{"formula": "Sb2S3", "sg": "C2/m", "case": "sheet, 1 layer", "xc": "HSE06@PBE", "calculated band gap [eV]": 1.94, "experiment": "bulk Sb2S3 (orthorhombic, Pnma): band gap = 1.7 eV (300 K)"}
{"formula": "Ti₃Sr₂BaO₉", "sg": "P4/mmm", "xc": "HSE06", "calculated widest gap near the Fermi level [eV]": 3.276, "calculated gap between filled and empty levels [eV]": 3.276}